crystal & symmetry & system & method & remark & result \\
\hline
m-ZrO2 & - & Si_Zr-Cl_O associate, charge -1, on the O site with 3 Zr at 2.05 to 2.16 Å, atom: Cl with 4 Zr at 2.55 to 3.13 Å, 1 Si at 2.68 Å and 9 O at 2.78 to 3.09 Å, part of the defect & HSE06 ΔSCF on r²SCAN geometries & such values missed their lab check, which had only other elements & Cl 2p XPS chemical shift vs. Cl on the O site (q = +1) -1.27 eV \\
2H-MoS2 & P63/mmc & Cl on S's site next to a vacancy of Mo, 2H polytype, at the measured lattice, charge -3, atom: Cl with 2 Mo at 2.45 to 2.46 Å and 5 S at 3.08 to 3.17 Å, part of the defect & HSE06 ΔSCF on r²SCAN geometries & such values missed their lab check, which had only other elements & Cl 2p XPS chemical shift vs. Cl on the S site (q = +1) -3.05 eV \\